At the PBEsol level, GeSiC3 in #166 shows a density of states within about 0.4 eV of the Fermi level of 0.051 states/eV per atom.
At the OFR2 level, a neutral Vac_{N} center (site 2 of 5) in ordered Hf0.6Zr0.2Ti0.2N in #160 (calculated in a cell of 40 atoms) shows a density of states within about 0.4 eV of the Fermi level of 0.347 states/eV per atom.
According to r2SCAN+D3(BJ)-ATM, a Rh_{Ti} center in Ti2AlC MAX phase (site fraction 1/16) has a density of states within about 0.4 eV of the Fermi level of 0.444 states/eV per atom.
According to HISS, an Al_{Ni} center (site 2 of 5) in intermetallic Mn2CoPtNi8 in #10 (dopant: Al, 12.5%) (remark: doubtful: the cell isn't fully relaxed) has a density of states within about 0.4 eV of the Fermi level of 0.279 states/eV per atom, a spin polarisation near the Fermi level of -22.26 %, a net spin moment of the cell of 16.81 μB and a largest spin moment on one atom of 4.279 μB.
According to PBEsol, Sb substituting for Si in SrAl3Si in I4mm (1 in 5) has a density of states within about 0.4 eV of the Fermi level of 0.433 states/eV per atom.
At the PBEsol level, a Bi_{Sn} center (11-fold site) in intermetallic Sc2Rh3Sn2 in #160 (site fraction 1/8) shows a density of states within about 0.4 eV of the Fermi level of 0.368 states/eV per atom.
According to vdW-DF2, a neutral Se vacancy (site 1 of 2) in Pt2S2SeTe in Cm (36-atom cell) has a density of states within about 0.4 eV of the Fermi level of 0.264 states/eV per atom.
According to OFR2, an As_{Si} center in tungsten silicide WSi in #129 (site fraction 1/16) has a density of states within about 0.4 eV of the Fermi level of 0.296 states/eV per atom.
According to LDA, a Ga_{Ge} center (site 3 of 3) in Co7NiSiGe3 in #6 (site fraction 1/6) has a density of states within about 0.4 eV of the Fermi level of 1.109 states/eV per atom, a spin polarisation near the Fermi level of -8.63 %, a net spin moment of the cell of 3.14 μB and a largest spin moment on one atom of 0.310 μB.
According to r2SCAN, a neutral W vacancy (next to 3 Ta and 5 W) in TaW4Mo in P-3m1 (36-atom cell) has a density of states within about 0.4 eV of the Fermi level of 0.453 states/eV per atom.
At the LDA level, the molybdenum vanadium telluride Mo3VTe8 in #25 shows a density of states within about 0.4 eV of the Fermi level of 0.443 states/eV per atom and a largest spin moment on one atom of 0.000 μB.
According to r2SCAN, the chromium gold selenide Cr2AuSe4 in #227 has a density of states within about 0.4 eV of the Fermi level of 0.337 states/eV per atom, a spin polarisation near the Fermi level of 37.15 %, a shear modulus (Hill average) of 19.38 GPa, a Young's modulus (Hill average) of 53.79 GPa, an elastic constant C11 of 99.14 GPa and an elastic constant C12 of 70.18 GPa.
According to HISS, a Nb_{Ta} center (next to 3 S and 3 Se) in ordered TaMoS2.5Se1.5 in #156 (site fraction 1/6) has a density of states within about 0.4 eV of the Fermi level of 0.299 states/eV per atom.
At the r2SCAN+rVV10 level, an Au_{Mg} center (next to 4 Ag and 2 Mg) in intermetallic Sr2Mg3Ag2 in #12 (site fraction 1/12) shows a density of states within about 0.4 eV of the Fermi level of 0.500 states/eV per atom.
According to LDA, intermetallic VGa2Al8 in #2 has a density of states within about 0.4 eV of the Fermi level of 0.433 states/eV per atom.
At the r2SCAN level, a neutral Al-on-Cu antisite (next to 4 Al, 6 Cu and 2 Ti) in TiCu2Al in P2/m (36-atom cell) shows a density of states within about 0.4 eV of the Fermi level of 0.758 states/eV per atom.